| formula | system | theory | remark | result |
|---|---|---|---|---|
| (101) surface of α-cristobalite SiO2 with 4.9 NH2 groups per nm² | band of the antisymmetric N-H stretch of NH2 bonded to Si (4 modes per cell) at the reacting site after the step N-H* + HfCl4 → N-HfCl3* + HCl, 1.6 nm² cell | rev-vdW-DF2 | one of several forms of this termination; the product may have lower forms | average bond length for the stretching mode 1.023 angstrom |
| loss of I⁻ from FeI2(CO) on gas-phase electron attachment to leave neutral FeI(CO) | - | PBE0-D3(BJ)//ωB97X-D3(BJ) | not checked against measurements | thermodynamic energy threshold E_thr at 0 K -0.75 eV |
| amorphous ternary oxide containing indium and zinc in a mole ratio of 1 to 1 | In atom (bonded to 5 O; 3.73 Å from the defect) at interstitial H (charge +1; as a hydroxyl; nearest metals In at 2.5 Å, In at 2.6 Å, In at 2.9 Å, In at 3.2 Å and Zn at 3.2 Å) | HSE06 on r2SCAN geometries | such values missed their lab check, which had only other elements; a learned potential made the glass; includes a lasting rearrangement of the glass | ¹¹⁵In quadrupolar coupling constant C_Q 182 MHz |
| the gas-phase dissociation MoCl(NCMe)2⁻ (rearranged) → MoCl(NCMe)⁻ + MeCN | NCMe: acetonitrile | ωB97M-V//ωB97X-D3(BJ) | not checked against measurements; spin-contaminated | reaction energy for dissociation at 0 K 1.53 eV |
| the gas-phase dissociative electron attachment e⁻ + RhHF2 → RhF2 + H⁻ | - | B2GP-PLYP-D3(BJ)//ωB97X-D3(BJ) | not checked against measurements | thermodynamic energy threshold E_thr at 0 K 1.47 eV |
| Rh_Ru defect 4.3 Å beneath the Al-terminated (100) surface of RuAl | - | BEEF-vdW on rescaled rev-vdW-DF2 geometries | the same calculation in rev-vdW-DF2 missed its lab check on pure metals | energy to replace one ruthenium atom with rhodium using the elemental solids as reservoirs -0.99 eV |
| (10-14) facet of CoCl2 | reaction Co* + 2 Cl* + CH3OH(g) → Co vacancy + CoCl(OCH3)(g) + HCl(g) at a top Co atom (originally bonded to 5 Cl), 1.49 nm² cell | ωB97M-V//r2SCAN+rVV10 | r2SCAN+rVV10 missed its lab check on which materials etch | overall reaction energy per removed atom 3.86 eV |
| interstitial H at the coincidence interface of NiAl(110) with bcc Ta(110) | one solute atom per 0.70 nm², matched at 2:3 surface cells, rotated by 0°, Ta strained by 0.1% and 0.1% | DFT (PBEsol) | the same calculation in r2SCAN missed its lab check; an idealized interface, with no sites tried inside the Ta; the conductor would break within itself first | Rice-Wang change in work of separation per solute atom, solute on the Ta fracture surface (negative if embrittling) -0.67 eV |
| Ru | r2SCAN structure | LAK | - | Fermi velocity averaged over the Fermi surface 7.61 ×10⁵ m/s |
| the reaction SiH2* → SiH* + H* on Si-terminated HfSi(210) (axes b < c < a) | - | RPBE//rev-vdW-DF2 | not checked against measurements | reaction energy with each species adsorbed separately 0.38 eV |
| Ge(111) with a single hydrogen atom chemisorbed on each first-layer germanium atom | etch step (*Ge)3GeH + HBr(g) → (*Ge)3GeBr + H2(g) (HBr replacing H), 1.25 nm² cell | transition-state theory on RPBE//r2SCAN+rVV10 | r2SCAN+rVV10 missed its lab check on barriers | decadic logarithm of the barrier-crossing frequency per vacant site in s⁻¹ from the gas at 1 Torr and 25 °C -17.4; decadic logarithm of the barrier-crossing frequency per vacant site in s⁻¹ from the gas at 1 Torr and 250 °C -8.3; decadic logarithm of the barrier-crossing frequency per vacant site in s⁻¹ from the gas at 1 Torr and 600 °C -3.4 |
| one In atom on free-standing monolayer 1H-MoTe2 with one Mo vacancy | - | HSE06+rVV10 on r2SCAN+rVV10 geometries | the same calculation in r2SCAN+rVV10 missed its lab check | binding energy at the global-minimum site with respect to the free atom, positive if bound 4.03 eV; transition-state energy for penetration relative to the free atom -1.74 eV; most favourable site energy, adatom on the perfect sheet taken as zero -2.58 eV; E_TS for penetration vs. adatom on the pristine sheet -0.29 eV |